DFT results

At the PBEsol on HSE06 geometries level, gold on the aluminum site (Au_Al) in wurtzite aluminum nitride (charge -1, spin 1/2, about C3v symmetry, nucleus: Al with 4 N at 1.89 to 1.91 Å, 4.96 Å from the atom with the most spin) shows a ²⁷Al quadrupolar coupling constant of 1.58 MHz and a spin-up minus spin-down electron count in the atom's Voronoi cell of 0.007 electrons.
At the r2SCAN on HSE06 geometries level, gallium on the aluminum site neighboring yttrium on the aluminum site (Ga_Al–Y_Al) in corundum (alumina) (charge +1, spin 1/2, about C1 symmetry, nucleus: Al with 6 O at 1.84 to 1.98 Å, 1.87 Å from the atom with the most spin) shows a ²⁷Al quadrupolar coupling constant of -2.43 MHz and a spin-up minus spin-down electron count in the atom's Voronoi cell of -0.007 electrons.